We ran RPA@r2SCAN on orthorhombic Cr₅Ge (No. 65) and found that its enthalpy of formation is 0.0 eV/atom.
When tetragonal Pb₃CdS₄ (No. 123) (P4/mmm configuration) is calculated with hybrid DFT (HSE06), the calculated electronic band gap is 0.7 eV.
When trigonal CoPd (No. 156) is calculated with DFT (PBEsol), the density of states N(E) averaged over approximately E_F ± 0.2 eV is 0.928 states/eV per atom, the avg. Fermi velocity v_F is 3.522 10⁵ m/s, the spin polarization near the Fermi level is -57.04 %, the highest spin moment of any atom is 1.807 μ_B, the magnetocrystalline anisotropy energy (positive for an easy axis) is 0.089 meV/atom and the magnetocrystalline anisotropy energy density (positive for an easy axis) is 1.129 MJ/m³. In experiments on CoPd (phase not stated), the ordered moment is 1.97 μB (for Co, neutron diffraction).
When 2H-AgAlO₂ ((112̄0) biaxial strain, ε = -1.2%) is calculated with DFT (LDA), the strain energy per atom is 4.771 meV/atom and the average in-plane normal stress (+ tensile, − compressive) is -6.007 GPa.